Compound, System, Functional, Remark, "Trap energy E_T − E_V for the +2/+1 transition, with respect to the In₀.₅Ga₀.₅As valence band [eV]"
a regular As-As bond with added 2 H near the interface of Al2O3 on As-terminated In0.5Ga0.5As(001), "1.2 Å into the In0.5Ga0.5As from interface 1, the upper As-terminated (001) face of In0.5Ga0.5As against Al2O3", r2SCAN meta-GGA, one site in one model; one charge is only metastable; includes a wider rearrangement of the stack; the same calculation in HSE06 missed its lab check, 0.51